Computed values

[r2SCAN+rVV10] meyerhofferite (CaB₃O₃(OH)₅·H₂O), (001) face, outermost layer H, subsurface H and O₃H₂, from the bulk band edges: IP = 6.92 eV
[r2SCAN+rVV10] wurtzite cadmium selenide, (10-10) face, outermost layer CdSe, subsurface CdSe, from the bulk band edges: electron affinity (EA) = 4.94 eV; vs experimental value: CdSe (P63mc): electron affinity = 4.95 eV (approximate value)
[r2SCAN+rVV10 with HSE06 band edges] Ag2CdSiTeSe3 (Cm), F on Se's site, site 2a at 0.85 0 0.7, in the growth that favours it most: E_f(q = +1, EF = E_VBM) = 0.66 eV, E_f(q = 0, EF = E_VBM) = 1.86 eV, E_f(q = -1, EF = E_VBM) = 3.20 eV
[r2SCAN meta-GGA] CaZn₅ (P6/mmm, no. 191), (10-11) face, outermost layer half a layer of Zn, subsurface Zn and CaZn₂: surface energy σ = 1.16 J/m²
[r2SCAN with HSE06 band edges] NaErS2 (R-3m), P on S's site (remark: 4f levels left out): (+1/+2) charge transition level above the VBM = 0.47 eV, (+1/+2) charge transition level below the CBM = 2.79 eV, (0/+1) charge transition level above the VBM = 0.64 eV, (0/+1) charge transition level below the CBM = 2.62 eV, (-1/0) charge transition level above the VBM = 1.25 eV, (-1/0) charge transition level below the CBM = 2.01 eV
[r2SCAN meta-GGA] Cu10Hg3Zn2Sn5S20 (C2), (11-4) surface, ending in Hg3Zn2Sn5S10 over Cu10S10 and, on the other side, ending in Cu10S10 over Hg3Zn2Sn5S10: average surface formation energy = 0.48 J/m², mean tensile surface stress averaged over in-plane directions = 0.6 N/m
[r2SCAN meta-GGA] olivine-type CaYGaO₄ (Pnma, no. 62), (010) face, outermost layer half a layer of Ca, subsurface O, from the bulk band edges: electron affinity (EA) = 1.55 eV
[HSE06 hybrid DFT] MgCuP (Pnma, no. 62), Zn_{Cu} (remark: further charges may be stable): (0/+1) charge transition level above the VBM = 0.49 eV, (0/+1) charge transition level below the CBM = 0.00 eV
[r2SCAN with HSE06 band edges] ordered Ga₀.₅Al₀.₅N (Pmc2₁, no. 26), V_{Ga}: unpaired electron count at charge -2 = 1, unpaired electron count at charge -3 = 0.00
[HSE06 hybrid DFT] Ag₂HgSnTe₃S (Cm, no. 8), Sr_{Ag}: (0/+1) charge transition level above the VBM = 0.55 eV, (0/+1) charge transition level below the CBM = 0.00 eV
[r2SCAN meta-GGA] Nb₅Te₄ (I4/m, no. 87), dilute Zn solute (remark: it replaces Te): solution energy E_sol at solute saturation = 0.80 eV, misfit volume ΔV = -6.7 Å³ per solute atom
[r2SCAN meta-GGA] ordered Sr₀.₂₅Ca₀.₇₅Mg₂ (R3m, no. 160), (10-11) face, outermost layer Mg, subsurface Ca, 3 Mg, Ca, Mg and Ca and, on the other side, outermost layer Sr, subsurface 3 Mg: average surface formation energy = 0.70 J/m², mean tensile surface stress averaged over in-plane directions = 0.3 N/m